Au2BaSi [I-42d, tetragonal]; DFT (r2SCAN); absorption cross section per unit volume of a small sphere in water from 400 to 700 nm: 24 μm²/μm³; absorption cross section per unit volume of a small sphere in water from 700 to 1350 nm: 5.9 μm²/μm³
Pt3TaY2Si4 [P-4m2, tetragonal]; DFT (r2SCAN); avg. Im ε_inter for λ from 800 to 2500 nm: 28
BaMgRu2O8 [P-3]; DFT (r2SCAN); electron mass m* in the basal (ab) plane: 9.1 mₑ
AgZr3O [Cmcm, orthorhombic]; DFT (r2SCAN); bulk modulus B: 143 GPa